Calculated properties

optB88-vdW gives Si substituting for Pt in B20 PtAl (space group P213) (3.12% Si) a density of states within about 0.4 eV of the Fermi energy of 0.162 states/eV per atom.
TM gives GaNZr<sub>2</sub> (space group P6<sub>3</sub>/mmc, #194) a density of states within about 0.4 eV of the Fermi energy of 0.360 states/eV per atom.
HSE06 predicts that Ga incorporated on the Ge sublattice in AgGeMg<sub>2</sub>Te<sub>4</sub> (space group I-42m, #121) (on 1 of 5 sublattice sites) has a density of states within about 0.4 eV of the Fermi energy of 0.243 states/eV per atom.
r2SCAN gives a neutral Pb-site vacancy in La<sub>5</sub>Pb<sub>3</sub>Sb (space group P6<sub>3</sub>/mcm, #193) (supercell size: 36 atoms) a density of states within about 0.4 eV of the Fermi energy of 0.786 states/eV per atom.
PBEsol gives TaNbMoP3 (space group Cm) a density of states within about 0.4 eV of the Fermi energy of 0.379 states/eV per atom.
PBEsol predicts that In incorporated on the Al sublattice in Al<sub>2</sub>Sn<sub>4</sub>Sr<sub>3</sub> (space group C2/m, #12) (on 1 of 6 sublattice sites) has a density of states within about 0.4 eV of the Fermi energy of 0.266 states/eV per atom.
r2SCAN gives a neutral Cu-on-Pt antisite (site 3 of 3) in Ca2Pt4CuSi3 (space group P-4m2) (30-atom cell) a density of states within about 0.4 eV of the Fermi energy of 0.477 states/eV per atom.
WC predicts that a neutral Au-site vacancy in AuCu<sub>3</sub> (space group I4/mmm, #139) (supercell size: 32 atoms) has a density of states within about 0.4 eV of the Fermi energy of 0.311 states/eV per atom.
r2SCAN predicts that Au incorporated on the Pt sublattice in Hf<sub>6</sub>PtSn (space group Pm-3, #200) (on 1 of 4 sublattice sites) has a density of states within about 0.4 eV of the Fermi energy of 0.846 states/eV per atom.
HISS gives Rh incorporated on the Pt sublattice (4-fold site) in CoGe<sub>4</sub>La<sub>2</sub>Pt<sub>3</sub> (space group C222, #21) (on 1 of 9 sublattice sites) a density of states within about 0.4 eV of the Fermi energy of 0.365 states/eV per atom, a near-E<sub>F</sub> spin polarization of -2.75 %, a total magnetic moment per cell of 5.832 μ_B and a maximum local spin moment of 1.917 μ_B.
SOGGA predicts that Ti incorporated on the Ir sublattice in D019 Ir<sub>3</sub>Mo (on 1 of 18 sublattice sites) has a density of states within about 0.4 eV of the Fermi energy of 0.694 states/eV per atom.
r2SCAN gives C<sub>4</sub>HfMoTa<sub>2</sub> (space group I-4m2, #119) a density of states within about 0.4 eV of the Fermi energy of 0.370 states/eV per atom.
PBEsol gives P incorporated on the N sublattice in N<sub>2</sub>SiSnTi<sub>4</sub> (space group P-6m2, #187) (on 1 of 8 sublattice sites) a density of states within about 0.4 eV of the Fermi energy of 0.598 states/eV per atom.
OFR2 gives Ge<sub>3</sub>Sn (space group R3m, #160) a density of states within about 0.4 eV of the Fermi energy of 0.068 states/eV per atom.
rVV10 predicts that Co<sub>6</sub>MgScTi<sub>4</sub> (space group I4/mmm, #139) has a density of states within about 0.4 eV of the Fermi energy of 0.692 states/eV per atom, a near-E<sub>F</sub> spin polarization of 31.01 %, a maximum local spin moment of 0.849 μ_B and a ΔE<sub>mix</sub> vs. P4/mmm ScTi<sub>2</sub>Co<sub>3</sub> and P4/mmm MgTi<sub>2</sub>Co<sub>3</sub> of -12.19 meV per atom.
PBEsol gives MoNb<sub>5</sub>Ti<sub>2</sub> (space group I4/mmm, #139) a density of states within about 0.4 eV of the Fermi energy of 1.444 states/eV per atom, a C<sub>11</sub> of 203.3 GPa, a C<sub>12</sub> of 178.1 GPa, a C<sub>13</sub> of 132.1 GPa, a C<sub>33</sub> of 220.1 GPa and a C<sub>44</sub> of -13.74 GPa.